| Crystal | Symmetry | Case | Theory | Result | lab value |
|---|---|---|---|---|---|
| W2Mo | P-3m1 | - | r2SCAN meta-GGA | average DOS within approximately ±0.2 eV of the Fermi level 0.442 states/eV per atom; average Fermi velocity 8.357 10⁵ m/s; intraband plasma frequency ωp (isotropic average) 7.824 eV; free-carrier plasma energy in the ab plane 7.782 eV; c-axis Drude plasma frequency 7.907 eV; direction-averaged ρλ 7.781 10⁻¹⁶ Ω m² | - |
| NbWC | #31 | fixed VWC cell | r2SCAN meta-GGA | average DOS within approximately ±0.2 eV of the Fermi level 0.359 states/eV per atom; intraband plasma frequency ωp (isotropic average) 5.819 eV; direction-averaged ρλ 9.984 10⁻¹⁶ Ω m² | - |
| Hf₃MoN₄ | #187 | fixed Hf₃ZrN₄ cell | PBE+SOC | average DOS within approximately ±0.2 eV of the Fermi level 0.576 states/eV per atom | - |
| NaTiSe₂ | #166 | - | r2SCAN meta-GGA | average DOS within approximately ±0.2 eV of the Fermi level 0.316 states/eV per atom; average Fermi velocity 2.396 10⁵ m/s; spin polarization around the Fermi energy 85.81 %; largest atomic spin magnetic moment 0.811 Bohr magnetons | - |
| HfMoN₂ | #187 | - | DFT-LDA | average DOS within approximately ±0.2 eV of the Fermi level 0.622 states/eV per atom; average Fermi velocity 2.904 10⁵ m/s | - |
| CdTe | #194 | - | DFT (PBE) | average DOS within approximately ±0.2 eV of the Fermi level 0.210 states/eV per atom; average Fermi velocity 4.539 10⁵ m/s; relative energy vs. the wurtzite polymorph 199.9 meV atom⁻¹ | - |
| BaZn | #221 | fixed BaCd cell | DFT (PBEsol) | average DOS within approximately ±0.2 eV of the Fermi level 0.775 states/eV per atom; average Fermi velocity 5.914 10⁵ m/s; intraband plasma frequency ωp (isotropic average) 4.617 eV; direction-averaged ρλ 14.76 10⁻¹⁶ Ω m² | - |
| InAlNSb | R3m | - | r2SCAN meta-GGA | average DOS within approximately ±0.2 eV of the Fermi level 0.167 states/eV per atom; intraband plasma frequency ωp (isotropic average) 2.846 eV; free-carrier plasma energy in the ab plane 3.136 eV; c-axis Drude plasma frequency 2.154 eV; direction-averaged ρλ 39.66 10⁻¹⁶ Ω m²; bulk resistivity × MFP, basal plane 33.15 10⁻¹⁶ Ω m² | - |
| beta1-NiZn | #123 | - | LDA (VWN) | average DOS within approximately ±0.2 eV of the Fermi level 0.292 states/eV per atom; average Fermi velocity 7.623 10⁵ m/s | - |
| C15 HfZn₂ | - | - | revPBE | average DOS within approximately ±0.2 eV of the Fermi level 1.144 states/eV per atom | - |
| Ti | Fm-3m | - | r2SCAN meta-GGA | average DOS within approximately ±0.2 eV of the Fermi level 1.557 states/eV per atom; average Fermi velocity 3.490 10⁵ m/s | - |
| alpha-Sn | - | biaxial ε∥ = +3%, (001) plane | LDA (VWN) | average DOS within approximately ±0.2 eV of the Fermi level 0.119 states/eV per atom | - |
| ScMgGe | P63/mmc | - | DFT (PBEsol) | average DOS within approximately ±0.2 eV of the Fermi level 0.462 states/eV per atom; VRH shear modulus G 49.35 GPa; Hill Young's modulus EH 121.4 GPa; Voigt-Reuss-Hill Poisson ratio ν_VRH 0.230; longitudinal sound speed in the polycrystalline material 5.772 km s⁻¹; S-wave velocity of the polycrystalline material 3.417 km s⁻¹ | - |
| δ-TiH₂ | - | under biaxial strain of +2% in the (001) plane, other dimensions fixed | r2SCAN meta-GGA | average DOS within approximately ±0.2 eV of the Fermi level 0.554 states/eV per atom; average Fermi velocity 1.984 10⁵ m/s; intraband plasma frequency ωp (isotropic average) 2.832 eV; free-carrier plasma energy in the ab plane 2.887 eV; c-axis Drude plasma frequency 2.720 eV; direction-averaged ρλ 12.57 10⁻¹⁶ Ω m² | - |
| Ti2AlN | P63/mmc | +2.4% biaxial strain in the (0001) plane | DFT (PBEsol) | average DOS within approximately ±0.2 eV of the Fermi level 0.486 states/eV per atom; strain energy Es 14.72 meV atom⁻¹; avg. in-plane stress (+ = tension) 7.594 GPa | - |
| Au | - | biaxial ε∥ = -2%, (001) plane | DFT (PBE) | average DOS within approximately ±0.2 eV of the Fermi level 0.283 states/eV per atom; average Fermi velocity 13.71 10⁵ m/s; intraband plasma frequency ωp (isotropic average) 8.912 eV; free-carrier plasma energy in the ab plane 8.906 eV; c-axis Drude plasma frequency 8.923 eV; direction-averaged ρλ 8.629 10⁻¹⁶ Ω m² | unstrained Au (Fm-3m): plasma energy = 9.1 eV (Drude plasma energy), plasma energy = 8.6 eV (Drude fit to optical data), plasma energy = 9.03 eV |